Computed values

- reconstructed, unterminated β-Si3N4(0001) slab, one impact of a neutral 50 eV Ar atom, normally incident, offset 0.1 Å from the centre of the widest interatomic gap at the top, straight-line path 0.24 Å from the N 1.7 Å below the top and 1.54 Å from the Si 1.9 Å below the top, T_s = 0 K, depth positive into the host from its highest atom, negative above: r2SCAN molecular dynamics (remark: one trajectory, not a mean) projectile nearest-neighbour distance after 0.8 fs 3.39 Å, projectile nearest-neighbour distance after 5 fs 2.74 Å, projectile nearest-neighbour distance after 9.2 fs 2.11 Å, projectile nearest-neighbour distance after 13.7 fs 1.59 Å, projectile nearest-neighbour distance after 19.3 fs 1.48 Å, projectile nearest-neighbour distance after 27.8 fs 1.81 Å
- bare Si(100), with buckled dimers (p(2×2)), one impact of a neutral 25 eV N atom, incident along the normal, on a line that passes 1.79 Å from Si at the top and 0.84 Å from Si 1.4 Å below the top, slab at 0 K, depths below the host's highest atom, negative above it: r2SCAN molecular dynamics (remark: one trajectory, not a mean) projectile nearest-neighbour distance after 20.1 fs 1.18 Å, projectile nearest-neighbour distance after 20.7 fs 1.19 Å, projectile nearest-neighbour distance after 37.9 fs 1.40 Å, projectile nearest-neighbour distance after 80 fs 1.67 Å, projectile nearest-neighbour distance after 183.1 fs 1.74 Å, projectile nearest-neighbour distance after 318.1 fs 1.73 Å
- uncovered (-111) face of HfO2 in the monoclinic phase, one impact of a neutral 50 eV Ne atom, incident at 90° to the surface plane, undeflected path 0.80 Å from O and 1.59 Å from Hf, respectively 1.2 and 1.2 Å beneath the highest host atom, depth positive below that atom, target temperature 0 K: r2SCAN molecular dynamics (remark: one trajectory, not a mean) projectile nearest-neighbour distance after 0.6 fs 3.34 Å, projectile nearest-neighbour distance after 3.6 fs 2.90 Å, projectile nearest-neighbour distance after 6.5 fs 2.42 Å, projectile nearest-neighbour distance after 9.5 fs 1.83 Å, projectile nearest-neighbour distance after 12.7 fs 1.35 Å, projectile nearest-neighbour distance after 14.1 fs 1.27 Å
- α-cristobalite SiO2(101) with 4.9 single silanols per nm², after adding 4.9 HCl per nm², one impact of a neutral 25 eV Ar atom, incident along the normal, on a line that passes 1.69 Å from H 0.7 Å above the top and 1.79 Å from O at the top, slab at 0 K, depths below the host's highest atom, negative above it: r2SCAN molecular dynamics (remark: one trajectory, not a mean) projectile nearest-neighbour distance after 36.9 fs 2.07 Å, projectile nearest-neighbour distance after 43.1 fs 2.15 Å, projectile nearest-neighbour distance after 66.5 fs 1.64 Å, projectile nearest-neighbour distance after 147.5 fs 1.85 Å, projectile nearest-neighbour distance after 210.5 fs 2.58 Å, projectile nearest-neighbour distance after 277.7 fs 3.31 Å